Calculations on ordered In₀.₅Ga₀.₅Se₀.₂₅Te₀.₇₅ in No. 42 with RPBE yield a hole eff. mass (directional harmonic avg.) of 0.404 m_e.

Calculations on cubic In₂O₃ with PBEsol (remark: doubtful: two programs disagree under PBEsol) yield a hole eff. mass (directional harmonic avg.) of 6.832 m_e.

Calculations on ordered Mg₀.₇₅Cd₀.₂₅Ge₀.₅Si₀.₅N₂ in No. 1 with PBE yield a hole eff. mass (directional harmonic avg.) of 1.208 m_e.

Calculations on Mg1 O3 Si1 in No. 12 with optB88-vdW yield a hole eff. mass (directional harmonic avg.) of 2.696 m_e.

With TASK, we obtain for Ge1 Hf1 Mg2 O6 in No. 146 (remark: doubtful) a hole eff. mass (directional harmonic avg.) of 1.480 m_e.

Calculations on orthorhombic SiSe₂ in No. 72 (+1.5% equibiaxial strain in (001), other strain components zero) with PBEsol+D3 (remark: doubtful: it relaxed to a cell whose proportions differ from the given one's by over 8%) yield a hole eff. mass (directional harmonic avg.) of 1.099 m_e, a strain energy of 1.447 meV per atom and an average in-plane stress (σxx + σyy)/2 (tensile > 0) of 0.570 GPa.

Calculations on ordered Sr₀.₅Ca₀.₅TiO₃ in No. 121 (-1.5% (001) biaxial strain) with optB88-vdW (remark: doubtful) yield a hole eff. mass (directional harmonic avg.) of 1.241 m_e.

When unstrained ZnS (zincblende, F-43m) is measured, the hole mass is 0.59 m_e (300 K). With PBEsol, we obtain for zinc-blende ZnS (-0.8% [001] uniaxial strain) a hole eff. mass (directional harmonic avg.) of 0.354 m_e, a strain energy of 0.261 meV per atom and a uniaxial stress σ (positive in tension) of -0.454 GPa.

Calculations on In2 P2 Sr1 in No. 194 with SCAN yield a hole eff. mass (directional harmonic avg.) of 0.148 m_e.

With r²SCAN, we obtain for K4ZnP2 in R-3m (+3% shear strain between [0001] and [1-100]) (remark: doubtful) a hole eff. mass (directional harmonic avg.) of 2.684 m_e.

With rev-vdW-DF2, we obtain for ordered TlCl₀.₅I₀.₅ in No. 38 a hole eff. mass (directional harmonic avg.) of 0.357 m_e.

With TPSS, we obtain for In2 Mg1 O6 Zn2 in No. 160 (+1.6% (0001) biaxial strain) (remark: doubtful) a hole eff. mass (directional harmonic avg.) of 1.601 m_e.